Simulation summary

* La6Ag2Zn (P-3m1), (11-20) slab, 10.9 Å film: SG4 N(E) within ~0.2 eV of EF 1.274 states/eV per atom
* Zr3NbN3 (Cmcm), (001) surface, 11.5 Å film: HSE06 N(E) within ~0.2 eV of EF 0.425 states/eV per atom
* MgSc4PtCu2 (R-3m), (10-10) slab, 6.7 Å film: PBEsol N(E) within ~0.2 eV of EF 0.909 states/eV per atom
* WSi2C3 (Imm2), (010) surface, 19.1 Å film: r2SCAN N(E) within ~0.2 eV of EF 0.272 states/eV per atom
* UCuAs2 (P4/nmm), (100) surface, 7.8 Å film: r2SCAN N(E) within ~0.2 eV of EF 0.618 states/eV per atom, spin polarisation near the Fermi level 62.35 %, maximum site-projected spin moment 2.276 μ_B
* Sc4Ru3Si (P4/mmm), (110) slab, 9.1 Å film: SG4 N(E) within ~0.2 eV of EF 0.833 states/eV per atom
* Ag6Al (R-3), (0001) slab, 4.7 Å film: LDA (remark: doubtful) N(E) within ~0.2 eV of EF 0.299 states/eV per atom
* Pd2Ag2Al (I4/mmm), (110) slab, 8.2 Å film: MS0 (remark: doubtful) N(E) within ~0.2 eV of EF 0.257 states/eV per atom